First-principles data

MoOI(a) → MoI(a) + O(a) on the Mo(321) facet was studied in RPBE//rev-vdW-DF2, where its activation barrier from the adsorbed reactant equals 0.63 eV.